Simulation summary

When diamond (Fd-3m) with As on 1.56% of the C sites (2.8×10²¹ cm⁻³) (periodic array of neutral dopants, at the undoped r2SCAN lattice, no spin-orbit coupling) is calculated with LAK on r2SCAN geometries (remark: not checked against measurements), the ΔE of the lowest split CBM level (doped minus undoped) is -0.331 eV, the spectral weight of the lowest level of the split conduction band edge is 51 %, the shift of the second-lowest split CBM level upon doping is -0.100 eV and the spectral weight carried by the second-lowest level arising from the conduction-band-edge splitting is 47 %.
When SiGe (F-43m) with S replacing 1.56% of the Si atoms (3.7×10²⁰ cm⁻³) (ordered alloy, periodic array of neutral dopants, at the undoped r2SCAN lattice, site symmetry -43m, no spin-orbit coupling) is calculated with HSE06 on r2SCAN geometries (remark: not checked against measurements; another form is close in energy, and other methods may prefer it; its carriers are neither clearly free nor bound; the conduction band edge is ill-defined), the ΔE of the lowest split CBM level (doped minus undoped) is -0.322 eV, the spectral weight of the lowest level of the split conduction band edge is 23 %, the shift of the second-lowest split CBM level upon doping is 0.021 eV, the spectral weight carried by the second-lowest level arising from the conduction-band-edge splitting is 54 %, the doping-induced shift of the third-lowest CBM sublevel is 0.144 eV and the SW of the third-lowest conduction-band-edge sublevel is 22 %.
When orthorhombic Pmc2₁ MgZnO2 with Sb at 2.6×10²¹ cm⁻³ on 12.5% of Zn sites (ordered alloy, periodic array of neutral dopants, at the undoped r2SCAN lattice, site symmetry m, no spin-orbit coupling) is calculated with LAK on r2SCAN geometries (remark: not checked against measurements; the host is distorted throughout the cell; another form is close in energy, and other methods may prefer it; the conduction band edge is ill-defined), the ΔE on doping of the lowest split CBM level (minority spin) is -1.967 eV, the spectral weight of the lowest minority-spin CBM-derived level is 40 %, the energy of the second-lowest minority-spin CBM-derived level relative to the undoped CBM is 0.905 eV and the spectral weight of the next-to-lowest minority-spin level formed by the splitting of the bottom of the conduction band is 56 %.